Simulation summary

TaTeBr9 (space group P2_1/m) / r2SCAN+rVV10 / ⟨q_Bader⟩(Ta): 2.30 e / ⟨q_Bader⟩(Te): 1.43 e / ⟨q_Bader⟩(Br): -0.41 e
Y3Rh2Ga4 (space group C2/m) / r2SCAN / average atomic basin volume of yttrium from Bader analysis: 15.5 Å^3 / average atomic basin volume of rhodium from Bader analysis: 25.1 Å^3 / average atomic basin volume of gallium from Bader analysis: 20.5 Å^3
KYbP2O7 (space group P2_1/c) / HSE06 / theoretical lowest direct bandgap: 4.99 eV
YPd4Ag (space group F-43m) / r2SCAN / ⟨q_Bader⟩(Y): 1.83 e / ⟨q_Bader⟩(Pd): -0.43 e / ⟨q_Bader⟩(Ag): -0.10 e
CsRbNiH6 (space group P3m1) / r2SCAN+rVV10 / average volume per atom: 15.5 Å^3/atom
GeS2F12 (space group Pnnm) / r2SCAN+rVV10 / average volume per atom: 13.9 Å^3/atom
Sc2MgCu2 (space group P4/mbm) / r2SCAN / Fermi-level DOS projected onto Sc 3d orbitals (per eV per Sc atom): 1.55 / Fermi-level DOS projected onto Cu 3d orbitals (per eV per Cu atom): 0.089
C14H6CaCuN2O8 (space group P21/c) / r2SCAN+rVV10 / saturation magnetic polarisation J_s: 0.035 T
Sc4Ni3Ga16 (space group P4/mmm) / r2SCAN / interband ε_2 at 3 eV: 19 / interband ε_2 at 5 eV: 8.9
orthorhombic AgTaO3 / HSE06 / theoretical E_gap: 3.27 eV
Pu3Cl3F5 (space group P-62m) / r2SCAN / average volume per atom: 23.4 Å^3/atom
K3CaV2O8 (space group C2/m) / r2SCAN / average volume per atom: 16.0 Å^3/atom
CsTlI2 (space group P4/mmm) / r2SCAN+rVV10 / E(VB) − E(VB−1): 0.16 eV
AuScSnS3 (space group Cmcm) / r2SCAN / E(VB) − E(VB−1): 0.26 eV
Cs2Ac2Ti3O10 (space group I4/mmm) / r2SCAN shifted to the HSE06 gap / n_o(589 nm): 2.13 / c-axis refractive index at 589 nm: 2.18
TaMoZn4 (space group F-43m) / r2SCAN / D(E_F): 0.40 per eV per atom
CaInP (space group Pnma) / r2SCAN+rVV10 / zz component of the Ca electric-field-gradient tensor in its principal axis system: -0.92 ×10²¹ V/m² / asymmetry parameter of the electric field gradient at Ca: 0.31 / magnitude of the Ca quadrupole coupling constant: 0.909 MHz / highest ν_NQR(Ca): 0.193 MHz / zz component of the In electric-field-gradient tensor in its principal axis system: -10.2 ×10²¹ V/m² / asymmetry parameter of the electric field gradient at In: 0.61
Ca2HfTaAs4 (space group P2/m) / r2SCAN / ΔH_f: -1.12 eV atom⁻¹
La2Ru2In3 (space group P-1) / r2SCAN / ⟨q_Bader⟩(La): 1.22 e / ⟨q_Bader⟩(Ru): -1.03 e / ⟨q_Bader⟩(In): -0.13 e
Rb3PaGe2O8 (space group P-3m1) / r2SCAN shifted to the HSE06 gap / direct-transition absorption onset at α = 1 × 10⁴ cm⁻¹: 5.07 eV / theoretical optical absorption onset relative to E_g: 0.57 eV / direct-transition absorption onset at α = 10 × 10⁴ cm⁻¹: 5.58 eV / α at 589 nm (direct transitions only): 0.00 per μm / limiting efficiency of a 0.5-micrometre-thick solar cell based on the direct absorption spectrum: 0.0 %
YbIrIn5 (space group P4/mmm) / r2SCAN / ⟨q_Bader⟩(Yb): 1.27 e / ⟨q_Bader⟩(Ir): -1.37 e / ⟨q_Bader⟩(In): 0.02 e
HgPdF4 (space group P21/c) / r2SCAN / site-averaged Pd spin moment (incl. induced contributions): 2 μ_B
Ba3NpF10 (space group Cmcm) / r2SCAN+U / average volume per atom: 16.8 Å^3/atom
Mg3Au4Ga4 (space group Immm) / r2SCAN / D(E_F): 0.31 per eV per atom